Calculated properties

1. Mg3InSn4 (space group No. 47): SCAN electronic DOS in a window of about ±0.2 eV centered on the Fermi energy 0.423 states/eV per atom
2. FeCoB2 (space group No. 38): r2SCAN+rVV10 (remark: doubtful) electronic DOS in a window of about ±0.2 eV centered on the Fermi energy 0.423 states/eV per atom, mean Fermi speed 2.201 10⁵ m/s, spin polarisation of the electronic states near the Fermi level 27.19 %, highest spin magnetic moment among all atomic sites 1.311 μB
3. Ni5Ag3 (space group No. 65): DFT-r2SCAN electronic DOS in a window of about ±0.2 eV centered on the Fermi energy 0.946 states/eV per atom, spin polarisation of the electronic states near the Fermi level -69.26 %, highest spin magnetic moment among all atomic sites 0.727 μB
4. LaB4C4 (space group P-6m2), +2.4% biaxial strain in the (0001) plane: DFT-PBEsol electronic DOS in a window of about ±0.2 eV centered on the Fermi energy 0.446 states/eV per atom, total energy per atom referenced to zero strain 23.37 meV atom⁻¹, half-trace of the in-plane stress tensor (compression negative) 11.74 GPa
5. alpha-MoB, pressurized to 10 GPa: vdW-DF-cx electronic DOS in a window of about ±0.2 eV centered on the Fermi energy 0.314 states/eV per atom
6. V5InC2 (space group No. 71): r2SCAN+rVV10 electronic DOS in a window of about ±0.2 eV centered on the Fermi energy 0.544 states/eV per atom
7. AgSn2InTe4 (space group No. 10), (100) in-plane biaxial strain of -1.5%: DFT-PBEsol electronic DOS in a window of about ±0.2 eV centered on the Fermi energy 0.390 states/eV per atom, total energy per atom referenced to zero strain 2.742 meV atom⁻¹, half-trace of the in-plane stress tensor (compression negative) -0.948 GPa
8. Sc3As2Se (space group P-3m1): MVS electronic DOS in a window of about ±0.2 eV centered on the Fermi energy 0.277 states/eV per atom